DFT results

HInO2 in P2_13, cubic, substitutional thallium impurity at the indium site, site fraction 1/8; DFT (LDA) (remark: doubtful: it includes the strain energy of another functional's geometry); substitution energy: 2.46 eV
HfSc2SiO7 in Cm, monoclinic, neutral vacancy on the hafnium sublattice, 44-atom supercell; r2SCAN+D3(BJ)-ATM; net spin moment of the cell: 4 μB; largest spin moment on one atom: 0.831 μB
nickel(II) selenite (NiSeO3) in Pnma, orthorhombic, (100) surface plane, 5.8 Å slab; DFT (r2SCAN) (remark: not the ground state); surface energy: 0.62 J/m²
Ge3C2 in Imm2, orthorhombic; DFT (r2SCAN); lattice constant a: 3.357 Å; lattice constant b: 17.05 Å; lattice constant c: 4.779 Å; density: 5.875 g/cm³; mean distance to the nearest neighbour: 2.031 Å; shortest distance between two atoms: 1.986 Å
M-yttrium orthotantalate(110) surface in C2/c, monoclinic, 14.2 Å slab; DFT (PBEsol); ionization potential: 5.36 eV
ZrOTe in P4/nmm, tetragonal, nanosheet, N = 2 layers; r2SCAN+D3(BJ); mean electron mass: 1.02 electron masses
IrSc2 in Fd-3m, cubic, substitutional cobalt impurity at the iridium site, site fraction 1/8; TM (remark: doubtful: it includes the strain energy of another functional's geometry); substitution energy: 1.53 eV
Fe3Ge in Fm-3m, cubic, substitutional chromium impurity at the iron site (next to 8 Fe), site fraction 1/24; DFT (r2SCAN); lattice constant a: 5.760 Å; mean distance from the doped site to its 8 nearest neighbours: 2.531 Å; change in volume per atom: 0.406 %